Crystal	Symmetry	Functional	Calculated direct bandgap E_g,dir (G0W0 with SOC) [eV]	Calculated ΔE_g (direct minus fundamental, SOC-corrected G0W0) [eV]
BaBS3	P1	G0W0 from r2SCAN (with r2SCAN's spin-orbit coupling added)	3.36	0.02
RbSbClF3	Pbca	G0W0 from r2SCAN (with r2SCAN's spin-orbit coupling added)	7.37	0.03
zinc phosphorus trisulfide	R-3	G0W0 from r2SCAN (with r2SCAN's spin-orbit coupling added)	3.93	0.39
ordered K1.5Na0.5Se	Ibam	G0W0 from r2SCAN (with r2SCAN's spin-orbit coupling added)	3.90	0.00
In3AsP2	Cc	G0W0 from r2SCAN (with r2SCAN's spin-orbit coupling added)	0.99	0.00
pyrite-type zinc diselenide	-	G0W0 from r2SCAN (with r2SCAN's spin-orbit coupling added)	2.02	0.30
ordered Cd0.5Zn0.5Te	I-42d	G0W0 from r2SCAN (with r2SCAN's spin-orbit coupling added)	1.79	0.00
MgBe4Te5	P3m1	G0W0 from r2SCAN (with r2SCAN's spin-orbit coupling added)	3.16	0.40
ZnGa2GeN4	I-42m	G0W0 from r2SCAN (with r2SCAN's spin-orbit coupling added)	3.23	0.00
KGe2N3	Cmc21	G0W0 from r2SCAN (with r2SCAN's spin-orbit coupling added)	3.58	0.00
Ge3TeSe2	P3m1	G0W0 from r2SCAN (with r2SCAN's spin-orbit coupling added)	0.78	0.19
ordered Mg0.5Cd0.5Te0.75Se0.25	C2	G0W0 from r2SCAN (with r2SCAN's spin-orbit coupling added)	2.62	0.00
wurtzite indium(III) phosphide	-	G0W0 from r2SCAN (with r2SCAN's spin-orbit coupling added)	1.50	0.00
CaHg2Te3	Cc	G0W0 from r2SCAN (with r2SCAN's spin-orbit coupling added)	0.84	0.04
Ba2Ta2O7	Cmcm	G0W0 from r2SCAN (with r2SCAN's spin-orbit coupling added)	4.84	0.00
Cu2HgSiSe2S2	C2	G0W0 from r2SCAN (with r2SCAN's spin-orbit coupling added)	0.78	0.00
defect chalcopyrite HgIn2Te4	-	G0W0 from r2SCAN (with r2SCAN's spin-orbit coupling added)	1.18	0.00
BaGe7N10	Pc	G0W0 from r2SCAN (with r2SCAN's spin-orbit coupling added)	4.28	0.12
Mg2Te3O8	C2/c	G0W0 from r2SCAN (with r2SCAN's spin-orbit coupling added)	5.70	0.10
Mg3Ga2S6	R-3m	G0W0 from r2SCAN (with r2SCAN's spin-orbit coupling added)	3.01	0.00
BaZnS2	Pnma	G0W0 from r2SCAN (with r2SCAN's spin-orbit coupling added)	3.43	0.00
Rb2TeSe4	C2/m	G0W0 from r2SCAN (with r2SCAN's spin-orbit coupling added)	2.08	0.13
1T-hafnium diselenide	P-3m1	G0W0 from r2SCAN (with r2SCAN's spin-orbit coupling added)	2.35	0.96
ordered Mg0.5Zn0.5Se	P-4m2	G0W0 from r2SCAN (with r2SCAN's spin-orbit coupling added)	3.46	0.00